## B7ClO13Zn3 (R3c)
r2SCAN results
Vzz at the Zn nucleus: 7.89 ×10²¹ V/m²
EFG asymmetry parameter η at the Zn site: 0.13
magnitude of CQ(Zn): 23.3 MHz
highest-frequency Zn NQR line: 6.96 MHz
Vzz at the Cl nucleus: -2.59 ×10²¹ V/m²
EFG asymmetry parameter η at the Cl site: 0.00

## Co3Hf4Ni (R-3m)
r2SCAN results
Vzz at the Ni nucleus: 0.22 ×10²¹ V/m²
EFG asymmetry parameter η at the Ni site: 0.00
magnitude of CQ(Ni): 0.847 MHz
highest-frequency Ni NQR line: 0.424 MHz

## KNiO4P (Pna21)
r2SCAN+U results
Vzz at the K nucleus: 2.76 ×10²¹ V/m²
EFG asymmetry parameter η at the K site: 0.46
magnitude of CQ(K): 4.02 MHz
highest-frequency K NQR line: 2.08 MHz
Vzz at the Ni nucleus: 5.83 ×10²¹ V/m²
EFG asymmetry parameter η at the Ni site: 0.38

## InNbO6Sr2 (Fm-3m)
r2SCAN results
Vzz at the Sr nucleus: 0.00 ×10²¹ V/m²
Vzz at the In nucleus: 0.00 ×10²¹ V/m²
Vzz at the Nb nucleus: 0.00 ×10²¹ V/m²
Vzz at the O nucleus: 2.14 ×10²¹ V/m²
EFG asymmetry parameter η at the O site: 0.00
magnitude of CQ(O): 1.33 MHz

## Mn6Sn6Y (P6/mmm)
r2SCAN results
Vzz at the Y nucleus: -1.85 ×10²¹ V/m²
EFG asymmetry parameter η at the Y site: 0.00
Vzz at the Mn nucleus: -2.57 ×10²¹ V/m²
EFG asymmetry parameter η at the Mn site: 0.08
magnitude of CQ(Mn): 20.5 MHz
highest-frequency Mn NQR line: 6.15 MHz

## Cu2Fr2Te4Ti (C222)
r2SCAN+rVV10 results
Vzz at the Fr nucleus: -14.8 ×10²¹ V/m²
EFG asymmetry parameter η at the Fr site: 0.03
Vzz at the Ti nucleus: 0.34 ×10²¹ V/m²
EFG asymmetry parameter η at the Ti site: 0.19
magnitude of CQ(Ti): 2.04 MHz
highest-frequency Ti NQR line: 0.436 MHz

## Zr4Ag5 (I4/mmm)
r2SCAN results
Vzz at the Zr nucleus: 1.71 ×10²¹ V/m²
EFG asymmetry parameter η at the Zr site: 0.19
magnitude of CQ(Zr): 7.29 MHz
highest-frequency Zr NQR line: 2.17 MHz

## Al4CoSc5 (P4/mmm)
r2SCAN results
Vzz at the Co nucleus: 0.24 ×10²¹ V/m²
EFG asymmetry parameter η at the Co site: 0.00
magnitude of CQ(Co): 2.43 MHz
highest-frequency Co NQR line: 0.521 MHz

## Fe2Ge2U (I4/mmm)
r2SCAN results
Vzz at the Fe nucleus: -1.03 ×10²¹ V/m²
EFG asymmetry parameter η at the Fe site: 0.00
Vzz at the Ge nucleus: 7.34 ×10²¹ V/m²
EFG asymmetry parameter η at the Ge site: 0.00
magnitude of CQ(Ge): 34.8 MHz
highest-frequency Ge NQR line: 5.79 MHz

## Br6Cs2GeMn (Fm-3m)
r2SCAN+U+rVV10 results
Vzz at the Br nucleus: 25.8 ×10²¹ V/m²
EFG asymmetry parameter η at the Br site: 0.00
magnitude of CQ(Br): 192 MHz
highest-frequency Br NQR line: 96.2 MHz

## KBaNpS4 (I4mm)
r2SCAN+rVV10 results
Vzz at the K nucleus: -0.58 ×10²¹ V/m²
EFG asymmetry parameter η at the K site: 0.04
magnitude of CQ(K): 0.840 MHz
highest-frequency K NQR line: 0.420 MHz
Vzz at the Ba nucleus: -5.14 ×10²¹ V/m²
EFG asymmetry parameter η at the Ba site: 0.03

## FeLaNaO6W (P21)
r2SCAN+U results
Vzz at the Na nucleus: -0.62 ×10²¹ V/m²
EFG asymmetry parameter η at the Na site: 0.52
magnitude of CQ(Na): 1.55 MHz
highest-frequency Na NQR line: 0.809 MHz
Vzz at the La nucleus: -11.5 ×10²¹ V/m²
EFG asymmetry parameter η at the La site: 0.18

## AgBr6CdNa2 (P1)
r2SCAN+rVV10 results
Vzz at the Ag nucleus: -5.68 ×10²¹ V/m²
EFG asymmetry parameter η at the Ag site: 0.03
Vzz at the Cd nucleus: -9.71 ×10²¹ V/m²
EFG asymmetry parameter η at the Cd site: 0.14

## Cu2Ni5Zn2 (C2/m)
r2SCAN results
Vzz at the Cu nucleus: 0.71 ×10²¹ V/m²
EFG asymmetry parameter η at the Cu site: 0.88
magnitude of CQ(Cu): 3.78 MHz
highest-frequency Cu NQR line: 2.12 MHz
Vzz at the Zn nucleus: 0.97 ×10²¹ V/m²
EFG asymmetry parameter η at the Zn site: 0.87

## CGeTaV (P63mc)
r2SCAN results
Vzz at the C nucleus: 0.13 ×10²¹ V/m²
EFG asymmetry parameter η at the C site: 0.00

## BaTm2S4 (Pnma)
r2SCAN+rVV10 results
Vzz at the Ba nucleus: 4.79 ×10²¹ V/m²
EFG asymmetry parameter η at the Ba site: 0.65
magnitude of CQ(Ba): 27.3 MHz
highest-frequency Ba NQR line: 14.6 MHz

## Al5LaZn7 (Imm2)
r2SCAN results
Vzz at the La nucleus: 3.47 ×10²¹ V/m²
EFG asymmetry parameter η at the La site: 0.56
magnitude of CQ(La): 17.3 MHz
highest-frequency La NQR line: 3.58 MHz

## C9H9NO2 (P-1)
r2SCAN+rVV10 results
Vzz at the N nucleus: -7.28 ×10²¹ V/m²
EFG asymmetry parameter η at the N site: 0.38
magnitude of CQ(N): 3.60 MHz
highest-frequency N NQR line: 3.04 MHz

## Cl6PtRb2 (Fm-3m)
r2SCAN+rVV10 results
Vzz at the Rb nucleus: 0.00 ×10²¹ V/m²
Vzz at the Pt nucleus: 0.00 ×10²¹ V/m²
Vzz at the Cl nucleus: 26.9 ×10²¹ V/m²
EFG asymmetry parameter η at the Cl site: 0.00
magnitude of CQ(Cl): 53.1 MHz
highest-frequency Cl NQR line: 26.5 MHz

## Sr2MnScO6 (Fm-3m)
r2SCAN+U results
Vzz at the Sr nucleus: 0.00 ×10²¹ V/m²
Vzz at the Mn nucleus: 0.00 ×10²¹ V/m²
Vzz at the Sc nucleus: 0.00 ×10²¹ V/m²
Vzz at the O nucleus: 2.86 ×10²¹ V/m²
EFG asymmetry parameter η at the O site: 0.00
magnitude of CQ(O): 1.77 MHz

## Fe2CoRuSb8 (P2/m)
r2SCAN results
Vzz at the Fe nucleus: -9.09 ×10²¹ V/m²
EFG asymmetry parameter η at the Fe site: 0.86
Vzz at the Co nucleus: 7.69 ×10²¹ V/m²
EFG asymmetry parameter η at the Co site: 0.84
magnitude of CQ(Co): 78.1 MHz
highest-frequency Co NQR line: 15.5 MHz

## CuMg2Rh5Si2 (P4/mbm)
r2SCAN results
Vzz at the Mg nucleus: -0.73 ×10²¹ V/m²
EFG asymmetry parameter η at the Mg site: 0.77
magnitude of CQ(Mg): 3.51 MHz
highest-frequency Mg NQR line: 0.966 MHz
Vzz at the Cu nucleus: 0.38 ×10²¹ V/m²
EFG asymmetry parameter η at the Cu site: 0.00

## Al5NiZr (P4/mmm)
r2SCAN results
Vzz at the Zr nucleus: -2.62 ×10²¹ V/m²
EFG asymmetry parameter η at the Zr site: 0.00
magnitude of CQ(Zr): 11.1 MHz
highest-frequency Zr NQR line: 3.34 MHz
Vzz at the Ni nucleus: 1.54 ×10²¹ V/m²
EFG asymmetry parameter η at the Ni site: 0.00

## ClGaSe (Pmn21)
r2SCAN+rVV10 results
Vzz at the Cl nucleus: 19.1 ×10²¹ V/m²
EFG asymmetry parameter η at the Cl site: 0.02
magnitude of CQ(Cl): 37.7 MHz
highest-frequency Cl NQR line: 18.9 MHz